Calculated properties

* m-HfO2, In-H pair (In_Hf–H_i), charge 0, C1 symmetry, local vibrational mode: the highest of 2, mainly a stretch of O-H: PBEsol at r2SCAN's lattice vibrational frequency in the harmonic approximation 3370 cm-1
* amorphous SiO2 with 4.1 OH per nm², band of the Si-O stretch of OH bonded to Si (mixed with the motion of the slab's own bonds; the higher in wavenumber of 2 such; 2 modes per cell) at the reacting site before the step O-H* + O-Hf(C5H5)(NMe2)2* → (O)2Hf(C5H5)(NMe2)* + HNMe2 (earlier: HfCp(NMe2)3 binds at O-H and loses NMe2 as HNMe2), 1.5 nm² cell: GGA-PBEsol (remark: such values missed their lab check in r2SCAN+rVV10; one small patch, and a learned potential made the glass) intensity-weighted harmonic frequency ΣI_iω_i/ΣI_i 989 cm-1
* clean AlAs(110), band of the bend of AsH bonded to Al and C (the higher in wavenumber of 2 such; one mode per cell) at the reacting site after the step AsH2C(CH3)3(g) → AsHC(CH3)3* + H* (at two bonded surface atoms (bare Al and bare As)), computational cell 1.4 nm² in area: GGA-PBEsol (remark: the product may have lower forms) vibrational frequency in the harmonic approximation 692 cm-1
* zinc-blende GaAs (space group F-43m, No. 216), N-vacancy pair (NAs–VAs), charge -1, C1 symmetry, local vibrational mode: the highest of 3: PBEsol at r2SCAN's lattice harmonic wavenumber for a supercell of 64 lattice sites with single-k-point sampling 453 cm-1
* otherwise H-terminated Si(110), band of the twist of SiH2 bonded to Cl and Si (one mode per cell) at the reacting site before the step SiH2Cl* → SiH* + HCl(g) (at two bonded surface atoms (Si-SiH2Cl and Si-H)), computational cell 1.3 nm² in area: rev-vdW-DF2 vibrational frequency in the harmonic approximation 671 cm-1
* clean Ru(0001), band of the rock of CH3 bonded to C (mixed with the twist of CH2 bonded to C and S; the higher in wavenumber of 2 such; one mode per cell) at the reacting site after the step EtSH → SEt* + H* (EtSH dissociates at a bond to H), computational cell 1.0 nm² in area: r2SCAN+rVV10 (remark: such values missed their lab check in r2SCAN+rVV10; the product may have lower forms) vibrational frequency in the harmonic approximation 1244 cm-1, ν̃_harm with H replaced by ²H 973 cm-1
* β-Si3N4, C-H pair (C_Si–H_i), charge +1, C1 symmetry, local vibrational mode: the 5th highest of 5, mostly of atoms other than the defect's H and C, in a phonon gap: r²SCAN (remark: its lab check passed, but had no case like this) vibrational frequency in the harmonic approximation 786 cm-1, harmonic LVM frequency ω after D-for-H substitution at the defect 771 cm-1
* AlN(10-10) slab with a single H adsorbed on every top-layer N and a single NH2 on every top-layer Al, band of the antisymmetric Mo-O stretch of O bonded to Mo (mixed with the twist of NH2 bonded to Al and Mo; one mode per cell) at the reacting site after the step N-H* + MoO2Cl2 → N-MoO2Cl* + HCl, computational cell 0.9 nm² in area: rev-vdW-DF2 (remark: the product may have lower forms) vibrational frequency in the harmonic approximation 864 cm-1
* otherwise H-covered Ge(001)-2×1, with its top layer of Si, band of the rock of SiH2 bonded to two Ge (one mode per cell) at the reacting site before the step Cl* + H* → HCl(g) (with both atoms from the first of two neighbouring top atoms that aren't dimerised (SiH-Cl and SiH-H); each site atom also has an outer H), 2.6 nm² cell: rev-vdW-DF2 vibrational frequency in the harmonic approximation 358 cm-1
* wurtzite GaN (space group P63mc), interstitial N, charge 0, Cs symmetry, local vibrational mode: the highest of 4, mainly a stretch of N-N: HSE06 at r2SCAN's lattice vibrational frequency in the harmonic approximation 1323 cm-1
* cubic CdTe, interstitial H atom (H_i), charge +1, C3v symmetry, local vibrational mode: the 2nd highest of 2, a bend or wag of H across its bond to Te, 2-fold degenerate: r²SCAN vibrational frequency in the harmonic approximation 316 cm-1, harmonic wavenumber for a supercell of 64 lattice sites with single-k-point sampling 316 cm-1, harmonic LVM frequency ω after D-for-H substitution at the defect 228 cm-1
* baddeleyite (ZrO2), interstitial C atom (C_i), charge +2, C1 symmetry, local vibrational mode: the highest of 3: r²SCAN (remark: its lab check passed, but had no case like this) vibrational frequency in the harmonic approximation 1282 cm-1, harmonic vibrational wavenumber after ¹²C → ¹³C isotopic substitution of the defect's C 1250 cm-1, ¹⁸O-labelled mode wavenumber in the harmonic approximation (label replacing one ¹⁶O at 1.31 Å from the C of the defect) 1263 cm-1
* InGaZnO4 (indium gallium zinc oxide) (space group P2/m, No. 10), interstitial N atom (N_i), Ga and Zn ordered in rows, charge +3, C1 symmetry, local vibrational mode: the 2nd highest of 3 found about its light atoms, mainly a stretch of O-N: HSE06 at r2SCAN's lattice (remark: its lab check passed, but had no case like this; further local modes may be missing) vibrational frequency in the harmonic approximation 1343 cm-1
* gaseous CrO2Br, name: bromodioxochromium: ωB97X-D3(BJ) harmonic vibrational frequency of mode 1 of 6 (ascending order) 48 cm-1, harmonic vibrational frequency of mode 2 of 6 (ascending order) 168 cm-1, harmonic vibrational frequency of mode 3 of 6 (ascending order) 278 cm-1, harmonic vibrational frequency of mode 4 of 6 (ascending order) 452 cm-1, harmonic vibrational frequency of mode 5 of 6 (ascending order) 1092 cm-1, harmonic vibrational frequency of mode 6 of 6 (ascending order) 1104 cm-1
* ordered Hf0.5Zr0.5O2 (space group Pc, No. 7), C-H pair (C_O–H_i), polar orthorhombic phase, Hf and Zr in alternate (001) planes, charge -1, at a 4-fold site of O, C1 symmetry, local vibrational mode: the highest of 3, mainly a stretch of C-H: PBEsol at r2SCAN's lattice vibrational frequency in the harmonic approximation 2801 cm-1
* beta-Ga2O3 (space group C2/m), N on O's site next to interstitial H, charge 0, at a 3-fold site of O, Cs symmetry, local vibrational mode: the 3rd highest of 3, a bend or wag of H across its bond to N: PBEsol at r2SCAN's lattice vibrational frequency in the harmonic approximation 1183 cm-1
* gaseous InFCl⁻, singlet, anion of: chlorofluoroindium: ωB97X-D3(BJ) harmonic vibrational frequency of mode 1 of 3 (ascending order) 122 cm-1, harmonic vibrational frequency of mode 2 of 3 (ascending order) 230 cm-1, harmonic vibrational frequency of mode 3 of 3 (ascending order) 434 cm-1
* clean Si0.75Ge0.25(001)-2×1, band of the Si-Si stretch of SiH2 bonded to Si (one mode per cell) at the reacting site after the step Si2H6(g) → Si2H5* + H* (at the two atoms of one dimer (bare Si and bare Si)), 2.4 nm² cell: r2SCAN+rVV10 (remark: the product may have lower forms) vibrational frequency in the harmonic approximation 406 cm-1
* 4H-SiC, C-H pair (C_Si–H_i), 4H polytype, charge 0, Cs symmetry, local vibrational mode: the 2nd highest of 5, a bend or wag of H across its bond to C: RPBE at r2SCAN's lattice vibrational frequency in the harmonic approximation 990 cm-1
* gaseous MgCl(SH), name: chloro(sulfanyl)magnesium: ωB97X-D3(BJ) harmonic vibrational frequency of mode 1 of 6 (ascending order) 98 cm-1, harmonic vibrational frequency of mode 2 of 6 (ascending order) 109 cm-1, harmonic vibrational frequency of mode 3 of 6 (ascending order) 316 cm-1, harmonic vibrational frequency of mode 4 of 6 (ascending order) 542 cm-1, harmonic vibrational frequency of mode 5 of 6 (ascending order) 608 cm-1, harmonic vibrational frequency of mode 6 of 6 (ascending order) 2740 cm-1
* gaseous Ni(N2)⁺, doublet, cation of: (dinitrogen)nickel: ωB97X-D3(BJ) harmonic vibrational frequency of mode 1 of 4 (ascending order) 239 cm-1, harmonic vibrational frequency of mode 2 of 4 (ascending order) 241 cm-1, harmonic vibrational frequency of mode 3 of 4 (ascending order) 275 cm-1, harmonic vibrational frequency of mode 4 of 4 (ascending order) 2504 cm-1
* gaseous IrH2⁺, triplet, cation of: iridium dihydride: ωB97X-D3(BJ) harmonic vibrational frequency of mode 1 of 3 (ascending order) 645 cm-1, harmonic vibrational frequency of mode 2 of 3 (ascending order) 2395 cm-1, harmonic vibrational frequency of mode 3 of 3 (ascending order) 2415 cm-1
* gaseous SnBr2I, name: dibromoiodotin: ωB97X-D3(BJ) harmonic vibrational frequency of mode 1 of 6 (ascending order) 55 cm-1, harmonic vibrational frequency of mode 2 of 6 (ascending order) 63 cm-1, harmonic vibrational frequency of mode 3 of 6 (ascending order) 83 cm-1, harmonic vibrational frequency of mode 4 of 6 (ascending order) 209 cm-1, harmonic vibrational frequency of mode 5 of 6 (ascending order) 264 cm-1, harmonic vibrational frequency of mode 6 of 6 (ascending order) 276 cm-1
* gaseous SiFClI⁺, singlet, cation of: chlorofluoroiodosilyl radical: ωB97X-D3(BJ) harmonic vibrational frequency of mode 1 of 6 (ascending order) 144 cm-1, harmonic vibrational frequency of mode 2 of 6 (ascending order) 229 cm-1, harmonic vibrational frequency of mode 3 of 6 (ascending order) 249 cm-1, harmonic vibrational frequency of mode 4 of 6 (ascending order) 396 cm-1, harmonic vibrational frequency of mode 5 of 6 (ascending order) 724 cm-1, harmonic vibrational frequency of mode 6 of 6 (ascending order) 1039 cm-1